DFT results

Within SOGGA, the (11-20) surface of Al5As2Sb3 in R3m (6.3 Å film) is found to have an electron affinity of 4.95 eV.

Within LDA, the (100) surface of K2Sn3Te5 in C2/m, #12 (slab thickness = 6.8 Å) is found to have an electron affinity of 3.43 eV.

The (010) surface of Cd3Se2Te in Imm2 (13.2 Å film) was studied in HSE06, where its electron affinity equals 4.10 eV.

The (010) surface of Br4HgTi2 in C2/m, #12 (slab thickness = 8.6 Å) was studied in PBEsol, where its electron affinity equals 3.67 eV.

The (010) surface of Al2Ge2O7 in P21/c, #14 (slab thickness = 9.6 Å) was studied in TASK, where its electron affinity equals 3.16 eV.

Within r2SCAN-L, a Pb_Sn center in a sheet of Hf2Se6Sn (1 out of 4) is found to have an electron affinity of 5.82 eV.

Within HLE17, the (100) surface of Al4As4GaP in Imm2, #44 (slab thickness = 4.0 Å) is found to have an electron affinity of 4.24 eV.

A (010) film of Ba3Bi4In2 (~7 Å thick, indexed on the ordered crystal's axes) was studied in HSE12s (remark: doubtful: this k-mesh is coarse for a metal), where its electron affinity equals 3.10 eV.